Calculated properties

With transition-state theory on optB88-vdW//r²SCAN+rVV10, we obtain for RuO4 adsorbed on dehydrated amorphous SiO2 with 1.4 free OH groups per nm² and strained, exposed Si atoms (1.45 nm² cell) (remark: not checked against measurements; one patch of a glass that a learned potential made; the slab has a lower form) a Arrhenius activation energy of molecular desorption (250 °C) of 0.70 eV, a log10 of the rate constant of molecular desorption in s⁻¹ (150 °C) of 8.4, a log10 of the rate constant of molecular desorption in s⁻¹ (250 °C) of 10.0, a log10 of the rate constant of molecular desorption in s⁻¹ (350 °C) of 11.1 and a log10 of the rate constant of molecular desorption in s⁻¹ (450 °C) of 11.8.